Simulation summary

With r²SCAN+rVV10 shifted to the HSE06 gap, we obtain for Ca3EuBr8 (R-3m) a refractive index at 589 nm (E ⊥ c) of 1.79 and a RI at 589 nm (along c) of 1.72.